DFT results

* orthorhombic Ti3SrBa2O9 (Cmm2), neutral barium-site vacancy, 30-atom host supercell, chemical potentials taken from the elemental phases: HSE06 (remark: doubtful: it includes the strain energy of another functional's geometry) formation energy E_f 10.75 eV